Calculated properties

rhombohedral Tl2CaCoF6 (thallium calcium cobalt fluoride) [R-3m, No. 166] by r2SCAN+U => ΔE_hull 11 meV/atom, density 6.57 g cm⁻³, spin-orbit-corrected formation energy per atom -2.711 eV per atom
CuSiO3·H2O [R-3] by r2SCAN shifted to the HSE06 gap => absorption threshold for vertical transitions at α = 1 μm⁻¹ 4.47 eV, calculated absorption threshold measured from the band-gap energy 0.08 eV, absorption threshold for vertical transitions at α = 10 μm⁻¹ 4.51 eV, α_dir(589 nm) 0.00 per μm, η_max of an ideal 0.5 μm thick solar cell (direct transitions only) 0.0 %
triclinic LiInNb3Cl9 (lithium indium niobium chloride) [P-1, No. 2] by r2SCAN => ΔE_f -1.56 eV per atom
triclinic Cu11V6O26 (copper vanadium oxide) [P-1, No. 2] by r2SCAN shifted to the HSE06 gap => refractive index at 589 nm in a direction 32° from the b axis 2.30, RI at 589 nm (55° from the c axis) 2.39, RI at 589 nm (37° from the c axis) 2.45
Hg2Mo5O16 [P2/c] by r2SCAN + SOC => magnitude of the valence-band spin splitting 0.00 meV, valence-band spin-splitting strength α_v 0.00 eV Å, conduction-electron spin splitting 0.00 meV, spin-splitting strength α in the conduction band 0.00 eV Å
monoclinic C12H10Br2FeN2O6 [P2_1/c, No. 14] by r2SCAN+rVV10 => ΔE_hull 238 meV/atom, cohesive energy E_c 4.99 eV per atom, density 2.35 g cm⁻³
La3As2O7Cl [P42/mnm] by r2SCAN => mean La Bader volume 18.6 Å3, mean As Bader volume 20.0 Å3, mean O Bader volume 14.2 Å3, mean Cl Bader volume 31.1 Å3
orthorhombic Nb2WSi6 (niobium tungsten silicide) [C222, No. 21] by r2SCAN => volume-normalised absorption cross-section of a small spherical particle in water over 400–700 nm 6.5 μm²/μm³, volume-normalised absorption cross-section of a small spherical particle in water over 700–1350 nm 2.6 μm²/μm³